Calculated properties

Formula	System	Method	Remark	Result
H2_ad on the ruthenium (10-15) facet already bearing Cp ligands at a surface density of 2.4 nm⁻²	simulation cell of 1.69 nm² in the surface plane	rev-vdW-DF2	the search may have missed a lower arrangement of the layer	minimum adsorbate–surface H–Ru distance 1.73 Å; H–H bond length in the adsorbate 0.94 Å
SiMe3(NHSiMe3) adsorbed on bare RuAl(110)	undissociated, 1.00 molecules/nm²	r²SCAN+rVV10	at best metastable, as a reacted form is lower in r2SCAN+rVV10	shortest H-Ru bond length between adsorbate and surface 1.97 Å; maximum adsorption-induced C–H bond length change 0.036 Å; maximum adsorption-induced Si–C bond length change 0.012 Å